Computed values

PBEsol ΔSCF on r2SCAN+rVV10 geometries predicts that a surface Si atom (bonded to 3 N, and to O of the adsorbate; 0.2 Å below the adsorbate-free surface's top heavy atom; one of 2 alike) beside reacted hexafluoroacetylacetone (enol) (split into C5HF6O2 (on N and Si) and H (on N)) on clean β-Si3N4(0001) slab (areal coverage of 0.67 per square nanometer) (remark: its lab check passed, but had no case like this; the surface is metastable, as it has a lower form; other products may be lower) has a core-level Si 2p3/2 binding energy (from the vacuum level of the adsorbate-free surface, calibrated to one measured line) of 107.51 eV and a core-level Si 2p3/2 binding-energy shift (relative to the substrate's own line) of 0.79 eV.